Computed values

Compound & Method & Remark & Formation energy of the Cu vacancy [eV] & Formation energy of the Cu self-interstitial [eV] \\
\hline
Cu self-diffusion along the Σ13 (320)[001] symmetric tilt grain boundary in fcc Cu & RPBE & the same calculation in r2SCAN missed its lab check & 0.19 & 0.25 \\